We ran HSE06 on r²SCAN geometries on an O atom (bonded to 1 In and 2 Ga; 2.81 Å from the defect) at interstitial H (charge -1; as H on metal; nearest metals Ga at 1.5 Å, Ga at 2.5 Å, Zn at 2.8 Å, Ga at 3.3 Å and Ga at 3.4 Å) in low-density a-InGaZnO₄ (ρ = 5.53 g/cm³) (remark: such values missed their lab check; a learned potential made the glass; usually not the lowest form at this charge; includes a lasting rearrangement of the glass) and found that its quadrupole coupling C_Q of ¹⁷O is 5.16 MHz.